Within r2SCAN, Mg at the Σ9 (114)[1-10] symmetric tilt grain boundary in bcc W (substituting for W 2.0 Å from the boundary plane, one solute atom per 0.85 nm²) (remark: this method missed its lab check) is found to have a solute binding energy relative to a substitutional site in bulk W, negative if bound of -0.29 eV.